Computed values

| Compound | Method | Remark | Result |
|---|---|---|---|
| I-42d CuBSe2(101) on Fd-3m Si(110), fit 2 | r2SCAN+rVV10 with HSE06 band edges | - | VBO (CuBSe2 relative to Si) -0.110 eV; CBO (CuBSe2 relative to Si) 1.12 eV |
| R3m MoS2(0001) on P41212 SiO2(101) | r2SCAN+rVV10 with HSE06 band edges | - | VBO (MoS2 relative to SiO2) 3.72 eV; CBO (MoS2 relative to SiO2) -2.42 eV |
| orthorhombic PtGeSe(010) covered by cubic LaP(100) | r2SCAN+rVV10 with HSE06 band edges | - | VBO (LaP relative to PtGeSe) 0.737 eV; CBO (LaP relative to PtGeSe) -0.0862 eV |
| rhombohedral Al4C3(0001) covered by tetragonal PbTiO3(100) | r2SCAN+rVV10 with HSE06 band edges | - | VBO (PbTiO3 relative to Al4C3) -1.70 eV; CBO (PbTiO3 relative to Al4C3) -0.985 eV |
| I4/mmm Sr2TiO4(001) on F-43m NbRuSb(100) | r2SCAN+rVV10 with HSE06 band edges | - | VBO (Sr2TiO4 relative to NbRuSb) -2.26 eV; CBO (Sr2TiO4 relative to NbRuSb) 0.278 eV |
| 6H SiC(10-10) covered by orthorhombic PbZrO3(011) | r2SCAN+rVV10 with HSE06 band edges | - | VBO (PbZrO3 relative to SiC) -1.31 eV; CBO (PbZrO3 relative to SiC) -0.691 eV |
| rhombohedral Bi2Se3(0001) covered by trigonal Tm2O2S(0001) | r2SCAN+rVV10 with HSE06 band edges | 4f levels left out | VBO (Tm2O2S relative to Bi2Se3) -0.152 eV; CBO (Tm2O2S relative to Bi2Se3) 3.76 eV |
| tetragonal MgF2(110) covered by orthorhombic Ca3SiO(001) | r2SCAN+rVV10 with HSE06 band edges | - | VBO (Ca3SiO relative to MgF2) 8.74 eV; CBO (Ca3SiO relative to MgF2) -0.340 eV |